Task: estimate the r2SCAN result for a Zn atom (bonded to 5 O; 3.94 Å from the defect) at an O vacancy (charge 0; the missing O was bonded to 3 In and 1 Ga; nearest metals In at 1.8 Å, In at 2.0 Å, In at 2.2 Å, Ga at 2.4 Å and Ga at 3.3 Å) in amorphous InGaZnO₄ (remark: not checked against measurements; a learned potential made the glass; with the core hole its sign may differ).
Answer: initial-state Zn 1s binding-energy shift (relative to its element's mean in the defect-free film) -0.41 eV and initial-state Zn 1s binding-energy shift (relative to the same atom without the defect) 0.04 eV

Task: estimate the r2SCAN result for a Zn atom (bonded to 4 O; 3.88 Å from the defect) (the higher in shift of 2 such) at an O vacancy holding one H (charge -1; as H on metal; the missing O was bonded to 4 Zn; nearest metals Zn at 1.8 Å, Zn at 1.8 Å, Zn at 2.2 Å, Zn at 2.7 Å and Zn at 3.3 Å) in amorphous Ga-Zn mixed oxide with a molar Ga-to-Zn ratio of 1:5 (remark: not checked against measurements; a learned potential made the glass; metals trap two of the electrons, and in HSE06 such forms are almost never as stable as charge +1; without the cell's charged background, about 0.2 eV higher per unit of positive charge; with the core hole its sign may differ).
Answer: initial-state Zn 1s binding-energy shift (relative to its element's mean in the defect-free film) -0.08 eV and initial-state Zn 1s binding-energy shift (relative to the same atom without the defect) 0.06 eV

Q: What does r2SCAN give for a Zn atom (neighbours O at 1.83, 1.90 and 1.92 Å; nearest metal Zn at 2.83 Å; 2.49 Å from the defect) at an O vacancy (charge +2; the missing O was bonded to 2 In and 2 Zn; nearest metals Zn at 1.9 Å, In at 2.2 Å, In at 2.3 Å, Zn at 2.5 Å and In at 3.6 Å) in amorphous mixed oxide of indium, gallium and zinc in the atomic proportions 3:1:2 (remark: not checked against measurements; a learned potential made the glass; without the cell's charged background, about 0.2 eV higher per unit of positive charge; with the core hole its sign may differ)?
A: The initial-state Zn 1s binding-energy shift (relative to its element's mean in the defect-free film) is 0.74 eV and the initial-state Zn 1s binding-energy shift (relative to the same atom without the defect) is 0.97 eV.

Q: What does r2SCAN give for a Zn atom (bonded to 4 O; 2.45 Å from the defect) at an O vacancy (charge 0; the missing O was bonded to 1 In and 3 Zn; nearest metals In at 1.5 Å, Zn at 1.7 Å, Zn at 2.4 Å, Zn at 2.4 Å and In at 3.4 Å) in amorphous In-Zn mixed oxide with a molar In-to-Zn ratio of 1:1 (remark: not checked against measurements; a learned potential made the glass; with the core hole its sign may differ)?
A: The initial-state Zn 1s binding-energy shift (relative to its element's mean in the defect-free film) is 0.26 eV and the initial-state Zn 1s binding-energy shift (relative to the same atom without the defect) is 0.51 eV.